At the DFT-PBEsol level, Co$_{2}$PdNi$_{2}$ intermetallic (space group #12) shows an E$_{f}$ of 0.0 eV atom⁻¹.

According to hybrid DFT (HSE06), CuSn4 (space group Ccce) (+2% uniaxial strain along [010]) has a calculated VBM–CBM gap of 0.0 eV.

At the HISS+SOC level, HgPbSe$_{2}$ (mercury lead selenide) (space group #115) shows a calculated VBM–CBM gap of 0.8 eV.

At the PBE0 level, BeHg$_{4}$Se$_{5}$ (beryllium mercury selenide) (space group #82) ((001)-plane biaxial strain: +2%) shows a calculated VBM–CBM gap of 1.1 eV.

At the DFT (LDA) level, Zn3PdAg (space group C2/c) shows a density of states N(E) averaged over approximately E$_{F}$ ± 0.2 eV of 0.279 states/eV per atom.

According to mBEEF, Pt$_{2}$NiSi$_{6}$ (platinum nickel silicide) (space group #164) has a calculated VBM–CBM gap of 0.0 eV.

According to SevenNet-l3i5 (machine-learned potential), InAl$_{4}$N$_{2}$P$_{3}$ (space group #160) has a lowest zone-center optical phonon frequency (negative if imaginary) of 51.78 cm⁻¹.

At the DFT (r2SCAN) level, cobalt digermanide (CoGe$_{2}$) (space group #64) (+3.6% shear, axes [001] and [100]) shows a density of states N(E) averaged over approximately E$_{F}$ ± 0.4 eV of 0.397 states/eV per atom, an energy relative to the unstrained structure of 4.109 meV atom⁻¹ and a shearing stress (τ) of 2.591 GPa.